{"compound": "Ru(PhEt) adsorbed on Ru(0001)", "system": "PhEt: ethylbenzene", "method": "r2SCAN+rVV10//rev-vdW-DF2", "remark": "the same calculation in rev-vdW-DF2 missed its lab check", "formation energy relative to Ru(s), CH₄(g) and H₂(g) [eV]": 7.36}